Computed values

Calculations on ZrPd2Pt8 (#12) with r2SCAN meta-GGA yield a ratio of absorption cross-section to particle volume for a small sphere suspended in water at wavelengths of 400 to 700 nm of 13 μm²/μm³ and a ratio of absorption cross-section to particle volume for a small sphere suspended in water at wavelengths of 700 to 1350 nm of 2.6 μm²/μm³.
Calculations on V5Zn (#65) with r2SCAN meta-GGA yield a ratio of absorption cross-section to particle volume for a small sphere suspended in water at wavelengths of 400 to 700 nm of 12 μm²/μm³ and a ratio of absorption cross-section to particle volume for a small sphere suspended in water at wavelengths of 700 to 1350 nm of 5.4 μm²/μm³.
Calculations on Y8Ga3Se4S (#166) with r2SCAN meta-GGA yield a ratio of absorption cross-section to particle volume for a small sphere suspended in water at wavelengths of 400 to 700 nm of 21 μm²/μm³ and a ratio of absorption cross-section to particle volume for a small sphere suspended in water at wavelengths of 700 to 1350 nm of 9.7 μm²/μm³.
Calculations on La3BiS2 (P-3m1) with r2SCAN+rVV10 yield a ratio of absorption cross-section to particle volume for a small sphere suspended in water at wavelengths of 400 to 700 nm of 18 μm²/μm³ and a ratio of absorption cross-section to particle volume for a small sphere suspended in water at wavelengths of 700 to 1350 nm of 16 μm²/μm³.